Calculated properties

Crystal; Symmetry; Theory; Remark; Result; experiment
T′-neodymium copper oxide; -; rev-vdW-DF2; the same as without the splitting, since it is a metal in rev-vdW-DF2; highest Γ-point phonon frequency including LO-TO splitting 505 cm^-1; -
wittichenite BiCu3S3; -; PBE; -; highest Γ-point phonon frequency including LO-TO splitting 328 cm^-1; -
matlockite-type bismuthyl iodide; -; r2SCANh; -; highest Γ-point phonon frequency including LO-TO splitting 507 cm^-1; -
rock-salt strontia; Fm-3m; r2SCAN; -; "highest Γ-point phonon frequency including LO-TO splitting 470 cm^-1; longitudinal-optical (LO) phonon frequency at the Brillouin zone center 470 cm^-1"; zone-centre LO phonon = 14.47 THz (rock salt, 300 K, inelastic neutron scattering)
KEuGeS4; P2_1; LDA; the same as without the splitting, since it is a metal in LDA; highest Γ-point phonon frequency including LO-TO splitting 421 cm^-1; -
CdO (cadmium(II) oxide); Fm-3m; HSEsol; -; "highest Γ-point phonon frequency including LO-TO splitting 484 cm^-1; longitudinal-optical (LO) phonon frequency at the Brillouin zone center 484 cm^-1"; zone-centre LO phonon = 527 cm⁻¹ (cubic)
Ba3V2O8 (barium orthovanadate); R-3m; r2SCAN, harmonic; -; highest Γ-point phonon frequency including LO-TO splitting 935 cm^-1; -
magnesium aluminum oxide spinel; -; r2SCAN+D3; -; highest Γ-point phonon frequency including LO-TO splitting 863 cm^-1; -
B1 manganese monoxide; -; r2SCAN+U, with HSE06's ε∞; -; "highest Γ-point phonon frequency including LO-TO splitting 541 cm^-1; longitudinal-optical (LO) phonon frequency at the Brillouin zone center 541 cm^-1"; zone-centre LO phonon = 552 cm⁻¹ (infrared reflectivity oscillator fit)
TbPO4 (terbium orthophosphate); I4_1/amd; PBEsol, harmonic, on the crystal relaxed again in that; -; highest Γ-point phonon frequency including LO-TO splitting 1158 cm^-1; -
Ba2CuTeO6; C2/m; r2SCAN+D3; with HSE06's ε∞; highest Γ-point phonon frequency including LO-TO splitting 732 cm^-1; -
cubic BaF2; Fm-3m; r2SCAN0; -; "highest Γ-point phonon frequency including LO-TO splitting 348 cm^-1; longitudinal-optical (LO) phonon frequency at the Brillouin zone center 348 cm^-1"; zone-centre LO phonon = 326 cm⁻¹ (fluorite, 298 K)
delafossite copper(I) chromite; -; r2SCAN+U; with HSE06's ε∞; highest Γ-point phonon frequency including LO-TO splitting 771 cm^-1; -
manganese(II) titanate-I; -; r2SCAN+U, harmonic; with Born charges and ε∞ in PBEsol+U; highest Γ-point phonon frequency including LO-TO splitting 729 cm^-1; -
AlAs (aluminium arsenide); -; revPBE; -; "highest Γ-point phonon frequency including LO-TO splitting 378 cm^-1; longitudinal-optical (LO) phonon frequency at the Brillouin zone center 378 cm^-1"; zone-centre LO phonon = 48 meV (300 K)
tetragonal bismuthyl bromide; P4/nmm; PBE+D3; -; highest Γ-point phonon frequency including LO-TO splitting 502 cm^-1; -